Calculated properties

Zn$_3$PbHg$_2$S$_6$ [P1] by r²SCAN+SOC (remark: doubtful: it includes the strain energy of another functional's geometry) → formation energy -0.61 eV/atom
Ba$_3$ScRu$_2$O$_9$ [P$\bar{3}$m1] by TM (remark: doubtful: it includes the strain energy of another functional's geometry) → formation energy -2.40 eV/atom